GFN1-xTB (tight binding) gives Al$_{3}$Ga$_{5}$As$_{8}$ [No. 160] (12% unlike-species pairs, R3m ordering) (remark: doubtful: it includes the strain energy of another functional's geometry) an E$_{rel}$ (reference: R3m ordering, 38% unlike pairs) of 12.78 meV atom⁻¹.